Computed values

r2SCAN run on a-InGaZnO4 model prepared by cooling at 3 K/ps, In atom (bonded to 5 O; to 6 O without the defect; 2.47 Å from the defect) at an O vacancy holding two H (charge +2; as one H on metal and a hydroxyl; the missing O was bonded to 2 In, 1 Ga and 1 Zn; nearest metals Ga at 1.9 Å, Zn at 2.1 Å, In at 2.3 Å, In at 2.5 Å and Zn at 3.3 Å) (remark: such values missed their lab check, which had only other elements; a learned potential made the glass) finished: ¹¹⁵In NQCC (C_Q) = -257 MHz, EFG tensor asymmetry = 0.61